First-principles data

GGA-PBE run on W6Ta (P-1) finished: density of electronic states g(E) within roughly 0.4 eV on either side of the Fermi level = 0.395 states/eV per atom
r²SCAN+SOC run on D019 Mg3Sn(0001) surface, 12.9 Å thick film (remark: doubtful: it includes the strain energy of another functional's geometry) finished: surface energy γ = 0.5 J m-2
GGA-PBE run on NbGe2 (P6222), (0001) surface, 9.1 Å film finished: work function Φ = 4.2 eV
r²SCAN run on Sc3Al2N5(100) surface (C2/m), 13.2 Å thick film finished: conduction band minimum below the vacuum level = 2.9 eV
GGA-PBEsol run on In4AlP3Sb2 (Cm), (010) surface, 4.3 Å film finished: surface energy γ = 0.5 J m-2
GGA-PBE run on ScCu3 (I4/mmm) finished: mean atomic volume = 14 A^3/atom
DFT-LDA run on SnO2(0001) surface (P3121), 6.3 Å thick film finished: E_vac − E_VBM = 8.0 eV; vs experiment: SnO2 (P42/mnm): ionisation energy = 7.9 eV
DFT-LDA run on SnSi4C5 (P3m1), B_{C} defect (site 3 of 5), substitution level 1/20 finished: substitution energy = 1.7 eV
optB88-vdW run on α-GeSe (Pnma), ultrathin sheet, 1L nanosheet (remark: doubtful) finished: cleavage energy Ecl = 0.5 J m-2
r²SCAN run on Pt3PdSi4 (Pm), neutral V_{Pd} defect, 32 atoms/cell finished: density of electronic states g(E) within roughly 0.4 eV on either side of the Fermi level = 0.245 states/eV per atom
GGA-PBE run on Ta2Nb2AsP3 (C2), Hf_{Nb} defect (site 1 of 2), x_Hf = 25% finished: unit-cell edge length a = 4.790 Å, cell parameter along the b axis = 11.59 Å, lattice parameter c = 4.791 Å, average distance from the impurity site to the 6 nearest atoms = 2.615 Å, per-atom volume change ΔV/V0 = 1.634 %
DFT-LDA run on SnSb2Te4 (R-3m), ultrathin sheet, 2-layer slab finished: E_vac − E_VBM = 4.8 eV